Calculations on a crystal of MoTe$_{2}$ with titanium doping of 10^16.6 per cm³, thermally annealed at 600 °C following 720 °C growth at anion share 1 under hydrogen at 10^−4 bar with HSE06 defect energies with mass action yield a log10 hole carrier concentration (cm-3) of 16.57, a log10 of the solubility limit in cm⁻³ of 19.26 and a supersaturation Δμ of -0.671 eV.
Calculations on a crystal of WS$_{2}$ with niobium doping of 10^15.3 per cm³, thermally annealed at 650 °C following 675 °C growth at anion share 0.6 under hydrogen at 10^−0.5 bar with VASP (PBEsol with hybrid band edges) (remark: hydrogen from H2 or its compound with the anion, whichever gives it the lower chemical potential) yield a log10 hole carrier concentration (cm-3) of 15.16, an acceptor ionization energy of 0.186 eV, a log10 of the solubility limit in cm⁻³ of 20.22 and a supersaturation Δμ of -1.51 eV.
Calculations on hexagonal 4H-SiC with Al at a doping level of 10^18 cm⁻³ (growth conditions: 1900 °C, anion share 0.8) with our DFT code (r²SCAN) yield a log10 hole carrier concentration (cm-3) of 17.45, an acceptor ionization energy of 0.160 eV, a log10(compensating charge concentration [cm^-3]) of 12.69 and a supersaturation Δμ of -1.66 eV.
Calculations on a crystal of GaSb with beryllium doping of 10^19.75 per cm³, thermally annealed at 550 °C following 700 °C growth at anion share 0.9 under hydrogen at 10^−0.5 bar with VASP (PBEsol with hybrid band edges) yield a log10 hole carrier concentration (cm-3) of 19.75, a log10(compensating charge concentration [cm^-3]) of 16.89, a log10 of the solubility limit in cm⁻³ of 20.09 and a supersaturation Δμ of -0.170 eV.